Crystal; Symmetry; System; Theory; Remark; Result
aqueous Si(OH)F2-OSiH3 + OH⁻ reaction (Si–O cleavage, SiO2 cluster model); -; 3 additional explicit water molecules, 1 M etchant, associative mechanism; ωB97M-V/SMD//B3LYP-D4; "this method missed its lab check; the change with temperature is unreliable"; "ΔG‡(80 °C, largest rise from reactants or any earlier minimum) 63.1 kJ/mol; per-bond log10 TST rate (rate in s⁻¹) for 1 M etchant at T = 80 °C 3.5"
SiF2 adsorbed on the Si-terminated Mo5Si3(110) surface; -; -; optB88-vdW//rev-vdW-DF2; the same calculation in rev-vdW-DF2 missed its lab check; "adsorption energy, with more negative values meaning stronger binding -2.20 eV; formation energy E_f with respect to gaseous HF, SiH4 and H2 -3.40 eV"
F-doped Σ13 (510)[001] symmetric tilt grain boundary in bcc Mo; -; on a Mo site at a distance of 0.8 Å from the grain boundary plane, 1 solute atom per 0.76 nm² of boundary; DFT-r2SCAN; "this method missed its lab check; the solute relaxes over 1 Å off that site"; energy of the segregated solute minus that of the solute on a substitutional site in bulk Mo -2.91 eV
Ta-O bond breaking by acid hydrolysis (H3O⁺, aqueous) in the TaO(OH)2-OTaO(OH)2 cluster model of Ta2O5; -; no further explicit waters, etchant at 1 mol/L, hydrolysis; ωB97M-V/C-PCM//B3LYP-D4; "this method missed its lab check; includes the metal's uptake of water; the metal may hold too few waters; with so few waters the separated reactants lie too high, so the etchant seems too reactive; forms with a further bridge, which can be much lower, were left out"; "free energy of the pre-reaction complex with respect to the isolated reactants at 25 °C -92.2 kJ/mol; free energy barrier to Ta–O bond breaking measured from the isolated reactants at 25 °C -3.6 kJ/mol; G_rel of the product complex (25 °C, reference: infinitely separated reactants) 16.3 kJ/mol"
4H-carborundum; P63mc; magnesium-vacancy pair (Mg_Si–Va_C), on a hexagonal C lattice site and a quasi-cubic Si lattice site, total spin moment 0 μB in the 0 charge state and 1 μB in the -1 charge state; DD-r²SCAN + one-dimensional multiphonon theory with HSE06 coupling; "from an extrapolated curve; such values missed their lab check badly, and real capture can be far faster"; electron capture cross section by direct multiphonon emission at 300 K for the defect in charge state 0 1e-16 cm²
reaction Mo(HN(CH3)2)(N(CH3)2)3(NH)* → Mo(N(CH3)2)3(NH)* + HN(CH3)2* on Mo/N-terminated β-Mo2N(001); -; -; rev-vdW-DF2; this method puts whole depositions too far uphill; reaction energy at infinite separation of the adsorbed species -1.03 eV
gaseous Nb(OH); -; name: hydroxoniobium; binary-encounter-Bethe (BEB) theory on Hartree-Fock orbitals with an ωB97M-V threshold; "not checked against measurements; Hartree-Fock's electronic state may differ from DFT's"; "σ_ion (total, electron impact, 50 eV) 7.67 Å²; σ_ion (total, electron impact, 70 eV) 7.80 Å²; σ_ion (total, electron impact, 100 eV) 7.46 Å²; σ_ion (total, electron impact, 200 eV) 5.88 Å²; σ_ion (total, electron impact, 500 eV) 3.48 Å²; σ_ion (total, electron impact, 1000 eV) 2.11 Å²"
melt-quenched amorphous InGaZnO4 (quench rate 270 K/ps); -; "In atom (neighbours O at 2.04, 2.05, 2.06 and 2.11 Å; nearest metal Zn at 3.11 Å; 4.25 Å from the defect) at an O vacancy (charge +1; the missing O was bonded to 2 In and 1 Ga; nearest metals Ga at 1.3 Å, In at 2.3 Å, In at 3.0 Å, Zn at 3.1 Å and Zn at 3.6 Å)"; LAK on r²SCAN geometries; "a learned potential made the glass; it may ionize in a larger cell; this form is never the stable one in HSE06"; "Ns↑ − Ns↓ in the atom's PAW sphere 0.005 electrons; p contribution to the atom's net spin in its projector augmented-wave (PAW) sphere 0.002 electrons; d spin density integrated over the atom's PAW sphere 0.000 electrons"
reaction 20/3 Al3Sc(s) + Sc(acac)3(g) → 5 Al4C3(s) + 2 Sc2O3(s) + 11/3 ScH2(s) + 41/6 H2(g); -; acac: acetylacetonate; r²SCAN+rVV10//rev-vdW-DF2; this method missed its lab check, putting depositions too far uphill; "E_elec(products) − E_elec(reactants) -22.09 eV; reaction free energy at 200 °C with each gas at 1 bar -26.09 eV; reaction free energy at 300 °C with each gas at 1 bar -26.38 eV; reaction free energy at 400 °C with each gas at 1 bar -26.70 eV"
2H-phase WSe2 (P63/mmc) with 4.17% Ta-for-W substitution (dopant concentration 6.7×10²⁰ cm⁻³); -; layered bulk crystal, periodic neutral dopants, pristine r2SCAN+rVV10 cell, no SOC; TASK on r²SCAN+rVV10 geometries; not checked against measurements; "hole Fermi energy Ev − EF of the undoped host at equal hole density in the rigid-band approximation 0.300 eV; rigid-band DOS at EF of the host at the same p-type carrier concentration 5.4e+21 per eV per cm³"
amorphous indium gallium zinc oxide with an atomic ratio of In:Ga:Zn = 1:1:4; -; "O atom (bonded to 1 Ga and 2 Zn; 3.97 Å from the defect) at an O vacancy (charge 0; the missing O was bonded to 4 Zn; nearest metals Zn at 1.5 Å, Zn at 1.8 Å, Zn at 1.9 Å, Zn at 2.8 Å and Zn at 3.3 Å)"; DFT-r2SCAN; "not checked against measurements; a learned potential made the glass; with the core hole its sign may differ"; "initial-state O 1s core-level binding energy shift relative to the O average in the defect-free film -0.62 eV; defect-induced initial-state shift in the O 1s binding energy of the same atom -0.09 eV"
monoclinic P21/c Hf0.5Zr0.5O2 with 12.5% cation-site Gd doping and 3.12% of O sites vacant for charge compensation; -; zero stress, one Hf14Zr14Gd4O62 special quasirandom structure (SQS); r²SCAN+rVV10; not checked against measurements; ΔE vs. Pca2_1 -11.5 meV per formula unit
rutile magnesium difluoride; -; carbon interstitial defect; DFT-HSE06; the guest may have taken a host atom's site; nearest-neighbour C–Mg distance, charge state -3 2.08 Å
gaseous Ta(NtBu)(OH)⁻; -; doublet, anion of: (tert-butylimido)(hydroxo)tantalum; ωB97X-D3(BJ); -; vibrational zero-point energy 3.748 eV
bare Ru(0001); -; bis(diethylamino)silane adsorbed, 1.57 nm² cell; transition-state theory on optB88-vdW//r²SCAN+rVV10; not checked against measurements; "Arrhenius Ea for molecular desorption at 250 °C 1.41 eV; log10 k_des (k_des in s⁻¹) for desorption of the intact molecule at 150 °C 2.6; log10 k_des (k_des in s⁻¹) for desorption of the intact molecule at 250 °C 5.8; log10 k_des (k_des in s⁻¹) for desorption of the intact molecule at 350 °C 8.0; log10 k_des (k_des in s⁻¹) for desorption of the intact molecule at 450 °C 9.5"
diamond-cubic Ge; Fd-3m; interstitial Zn, net spin 0 μB at charge +2 and 1 μB at charge +1; DD-r²SCAN; such barriers missed their lab check, and real ones can be far lower; "classical h⁺ capture barrier (CCD curve crossing, q_initial = +1) 0.00 eV; Marcus barrier for hole capture in charge state +1 0.00 eV"